Computed values

GGA-PBEsol gives ZnCd3Sb4P4 (P1) a transverse wave speed c_T in a polycrystalline solid of 1.936 km/s and a Θ_D (elastic) of 220.5 K.